{"formula": "Be5Al", "sg": "F-43m", "xc": "PBE", "modulus of elasticity in shear [GPa]": 71, "Young's modulus of elasticity [GPa]": 176}